Calculated properties

At the r2SCAN level, orthorhombic Gd1 P1 S1 in Pnma shows a bulk modulus of 83 GPa.
According to r2SCAN, cubic Au1 Pd1 Ti1 Zn1 in F-43m has a bulk modulus of 160 GPa.